Calculated properties

Formula  System  Theory  Remark  Electronic polarizability per area α_⊥/ε_0 (from the slope of the potential step versus applied field) [angstrom]
a parallel bilayer of WSi2N4 in AbBcBbA BcCaCcB stacking  sites lettered from the bottom, anions in capitals, in an applied vertical field D/ε0, positive upward, atoms held fixed  r2SCAN+rVV10  not checked against measurements  15.31